First-principles data

We ran DFT-r2SCAN on an ordered alloy formed by replacing 1 out of every 16 Ge atoms with Ga in Ge (space group Fd3̄m) (Ge₁₅Ga (F4̄3m), uncharged cell, pure shear stress on (111) along [112̄], other stresses zero) and found that its interatomic distance of the most elongated Ge-Ga neighbor pair at 0% applied shear strain is 2.431 Å, its interatomic distance of the most elongated Ge-Ga neighbor pair at 1.4% applied shear strain is 2.432 Å, its interatomic distance of the most elongated Ge-Ga neighbor pair at 3.5% applied shear strain is 2.436 Å, its interatomic distance of the most elongated Ge-Ga neighbor pair at 7% applied shear strain is 2.441 Å, its interatomic distance of the most elongated Ge-Ga neighbor pair at 10.5% applied shear strain is 2.450 Å and its interatomic distance of the most elongated Ge-Ga neighbor pair at 14% applied shear strain is 2.459 Å.